HSE06 with spin–orbit coupling gives titanium disulfide (TiS2) in #166 an intrinsic electron or hole concentration at 300 K of 2.2e+14 cm⁻³, an intrinsic electron or hole concentration at 600 K of 2.7e+17 cm⁻³ and an intrinsic electron or hole concentration at 900 K of 3.9e+18 cm⁻³.
r2SCAN meta-GGA predicts that CdS4Sc2 thiospinel has a formation enthalpy of -1.82 eV per atom.
r2SCAN meta-GGA gives Ba4Bi3NaO12 in #229 a nearest-neighbour Bi–O distance of 2.00 angstrom, a nearest-neighbour Na–O distance of 2.28 angstrom and a nearest-neighbour Ba–O distance of 3.03 angstrom.
HSE06 with spin–orbit coupling gives electrons in La3WN5 in I4/mcm a 900 K Seebeck coefficient when doped to 1e+18 carriers per cubic centimeter of -756 μV K⁻¹, a 900 K Seebeck coefficient when doped to 1e+19 carriers per cubic centimeter of -560 μV K⁻¹, a 900 K Seebeck coefficient when doped to 1e+20 carriers per cubic centimeter of -362 μV K⁻¹ and a 900 K Seebeck coefficient when doped to 1e+21 carriers per cubic centimeter of -165 μV K⁻¹.
r2SCAN with spin–orbit coupling gives p-type conduction in As2K2Pt in #63 (remark: The undoped crystal's own electrons and holes change the coefficient by 10 μV/K or more up to 10¹⁸ per cm³ at 300 K, up to 10²⁰ at 600 K and up to 10²⁰ at 900 K, and the second set's often at heavier doping and lower temperature too. Those values hang on the gap, and on giving electrons and holes the same relaxation time. r2SCAN usually makes a gap too narrow. HSE06 gives these bands a gap of 0.86 eV) a 300 K Seebeck coefficient when doped to 1e+18 carriers per cubic centimeter of 563 μV K⁻¹, a 300 K Seebeck coefficient when doped to 1e+19 carriers per cubic centimeter of 423 μV K⁻¹, a 300 K Seebeck coefficient when doped to 1e+20 carriers per cubic centimeter of 226 μV K⁻¹ and a 300 K Seebeck coefficient when doped to 1e+21 carriers per cubic centimeter of 29 μV K⁻¹.
r2SCAN meta-GGA gives Cu6S8WZr in #216 a maximum thickness-shear-mode (TSM) coupling coefficient k² of 1.3 %, a thin-film piezo coefficient e31f (max.) of 0.17 C m⁻² and a (e31,f²/ε)_max of 0.47 GPa.
r2SCAN with spin–orbit coupling predicts that p-type conduction in Al2AsBi in #122 (remark: The undoped crystal's own electrons and holes change the coefficient by 10 μV/K or more up to 10¹⁸ per cm³ at 900 K, and the second set's often at heavier doping and lower temperature too. Those values hang on the gap, and on giving electrons and holes the same relaxation time. r2SCAN usually makes a gap too narrow. HSE06 gives these bands a gap of 1.08 eV) has a peak τ-scaled power factor σS²/τ at 300 K under the constraint abs(S) ≥ 100 μV K⁻¹ of 5.5 ×10¹⁰ W/(m K² s).
HSE06 with spin–orbit coupling predicts that electron carriers in sodium persulfate (Na2S2O8) in #2 (remark: The electrons are so heavy that they may hop rather than move in bands, which the calculation assumes) has a 900 K Seebeck coefficient when doped to 1e+18 carriers per cubic centimeter of -802 μV K⁻¹, a 900 K Seebeck coefficient when doped to 1e+19 carriers per cubic centimeter of -604 μV K⁻¹, a 900 K Seebeck coefficient when doped to 1e+20 carriers per cubic centimeter of -405 μV K⁻¹ and a 900 K Seebeck coefficient when doped to 1e+21 carriers per cubic centimeter of -202 μV K⁻¹.
r2SCAN meta-GGA predicts that Nb21S8 in I4/m (at 600 K) (remark: metallic, and in good metals electrons carry most of the heat; the lattice part leaves out scattering by electrons, so may be too high) has a κ_lat (a axis) of 2.5 W/m·K, a b-axis lattice thermal conductivity of 2.5 W/m·K and a c-axis lattice thermal conductivity of 6.9 W/m·K.
r2SCAN meta-GGA gives AlBa4O8Sb in #65 (at 600 kelvin) a grain-interior phonon thermal conductivity parallel to a at 100 nm grain size of 2.2 W/m·K, an intragrain lattice thermal conductivity along b for a grain size of 100 nm of 1.6 W/m·K and a c-axis lattice thermal conductivity of a single 100 nm grain of 2.2 W/m·K.
r2SCAN meta-GGA gives barium antimonate (BaSb2O6) in #162 a (∂Eg/∂T)_V at 300 K of -1.03 meV/K, a band gap ZPR at fixed lattice parameters of -515 meV and a constant-volume vibrational band-gap renormalisation at 300 K of -702 meV.
r2SCAN meta-GGA predicts that α-cristobalite gallium phosphate has a static k value of 4.7. When GaPO4 (alpha-quartz type, P3121) is measured, the static permittivity is 5.8 (single crystal, in the basal plane, 298 K, clamped).
r2SCAN meta-GGA gives BiTi2 in #139 a mean vibrational wavenumber of the Ti sublattice of 186 cm-1 and a mean vibrational wavenumber of the Bi sublattice of 89 cm-1.
r2SCAN+rVV10 gives ordered HgTe0.5Se0.25S0.25 in #121 a nearest-neighbour Hg–S distance of 2.58 angstrom, a nearest-neighbour Hg–Se distance of 2.70 angstrom and a nearest-neighbour Hg–Te distance of 2.80 angstrom.
r2SCAN meta-GGA predicts that orthorhombic Ge3Ru2 has a strongest IR peak position of 296 cm-1, an absolute infrared intensity of the most intense band of 557 km/mol, a total IR intensity of 4427 km/mol and a max. polar LO freq. of 347 cm-1.
r2SCAN meta-GGA predicts that cobalt sulfarsenide (CoAsS) in #31 (at 600 kelvin) has a κph of 18 W/m·K, a lattice thermal conductivity κ_pure of isotopically pure material of 18 W/m·K, a lattice thermal conductivity including grain-boundary scattering (100 nm grains) of 12 W/m·K, a lattice thermal diffusivity αL of 6.6 mm²/s, an isochoric heat capacity per unit volume of 2.72 MJ/(m³ K) and an anharmonic phonon linewidth as a percentage of phonon frequency (weighted by heat capacity) of 0.55.